We ran DFT (PBEsol) on MgSnCl6 (R-3) and found that its static dielectric constant κ is 9.3.
When Hg1 In1 Y3 Zn1 (I4/mmm) is calculated with PET-OMat-S (machine-learned potential), the polycrystalline transverse sound velocity is 1.869 km/s and the Debye temperature derived from elastic moduli is 212.3 K.
We ran HSE06+BSE on Al1 F6 Y1 (Fm-3m) and found that its binding energy Eb of the lowest-energy direct exciton is 2.391 eV, its EX (lowest bright state) is 7.972 eV and its 589 nm refractive index with excitonic contributions included is 1.398.
We ran PET-OMat-S (machine-learned potential) on C1 La1 Mg1 Ti2 (P4/mmm) and found that its volume is 19.7 Å³/atom.
When Al1 Ga1 N4 Sc2 (P4/mmm) (+1.2% biaxial strain in the (001) plane) is calculated with HSE06 hybrid DFT, the lattice constant a is 3.105 Å, the c-axis lattice parameter is 8.635 Å, the ρ_calc is 4.840 g/cm3, the mean nearest-neighbour distance is 2.131 Å, the shortest N–X distance (X in the first shell) is 2.090 Å and the maximum distance from N to its first-shell neighbors is 2.227 Å.
When In1 Pt7 (Fm-3m) is calculated with PET-MAD-S 1.6 (machine-learned potential), the volume is 15.7 Å³/atom.
When Al3 As2 P1 (P63mc) (-1% uniaxial strain along [1-100]) is calculated with HSE06 hybrid DFT, the theoretical energy band gap is 2.22 eV.
When P2 Sc1 Zr1 (P4/mmm) is calculated with HSE06 hybrid DFT, the bulk modulus B is 128 GPa.